1. rutile TiO2, Co_Ti, total magnetic moment 3 μB for q = +2 and 2 μB for q = +1: HISS (remark: the same atoms are lower as another defect; one charge is never the lowest (negative U); depends on the cell's size; from an extrapolated curve; such barriers missed their lab check, and real ones can be far lower) classical barrier for electron capture at charge state +2 (configuration-coordinate diagram) 0.90 eV, electron capture barrier from Marcus theory (initial charge state +2) 0.52 eV
2. amorphous In-Zn oxide (In:Zn = 5:1), In atom (bonded to 4 O at 2.01 to 2.15 Å), defect-free, quenched sample 3: r2SCAN with semicore states (remark: such values missed their lab check, which had only other elements; a learned potential made the glass) C_Q(¹¹⁵In) -407 MHz